Computed values

Sc6TaNbO14 [C2] by DFT (PBEsol) (remark: doubtful: it includes the strain energy of another functional's geometry) => enthalpy of mixing ΔH_mix from the C2221 end members Sc3TaO7 and Sc3NbO7 -0.067 meV atom⁻¹